Formula	Symmetry	Case	Functional	Remark	Result
alpha-diarsenic tritelluride	C2/m	vanadium substitutional on tellurium (site 3 of 3), 1 out of 18	HSE06+D3(BJ)	doubtful: the k-mesh, or the interpolation on it, may be too coarse	net spin magnetization integrated over the cell 1 Bohr magnetons
AgAuSr (11-20) surface	P-6m2	film thickness 4.7 Å	LDA	-	surface energy 1.18 J/m2
Cd2Nb3	Fmmm	-	PET-MAD-S 1.6 (machine-learned potential)	-	average volume per atom 19.3 Å3/atom
MgFeBi2O6	R3	As substituting for Bi (site 2 of 2), 1 in 8	r²SCAN+rVV10	doubtful: it includes the strain energy of another functional's geometry	ΔE_sub 0.34 eV